DFT results

| compound | space group | theory | volume [Å³/atom] |
|---|---|---|---|
| TlCu7 | Fm-3m | PET-OMAD-S (machine-learned potential) | 12.8 |